Simulation summary

* BaOs2O6 (P4/m): r²SCAN largest atomic moment 0.90 μB, magnetisation 0.00 T, size of the spin polarisation at Fermi level 0.00 %, lead of parallel spins over the best other order -135 meV per magnetic atom
* HgBeS2 (I-42d): HSE06 volume 19.1 Å³/atom
* SrGa2BiAs (R-3m): r2SCAN+rVV10 density 6.14 g/cm³, cohesive energy 3.28 eV/atom, states at Fermi level 0.018 per eV per atom
* ZnSn2SiO5 (P21/c): r2SCAN+rVV10 volume 15.4 Å³/atom
* RuTaO5 (Pbam): r²SCAN shear modulus 104 GPa, Young's modulus 267 GPa
* Tl2Mn(SO4)2·6H2O (P21/c): r2SCAN+U+rVV10 computed band gap 3.80 eV
* CaMnN2 (P2_1/c): r²SCAN largest atomic moment 1.87 μB, magnetisation 0.00 T, lead of parallel spins over the best other order -92 meV per magnetic atom
* K3NaNp2O6 (C2/m): r²SCAN magnetic moment 0.00 μB/atom
* Na4MoSe5 (P-1): r²SCAN formation energy -0.89 eV/atom
* MgFeRu (Imma): r²SCAN volume 15.2 Å³/atom
* BaNi2Cl6 (P2_1/c): r2SCAN+U computed least direct gap 3.08 eV
* Cu2RhTiO6 (P21): r²SCAN density 6.08 g/cm³, energy above competing phases 59 meV/atom, states at Fermi level 0.10 per eV per atom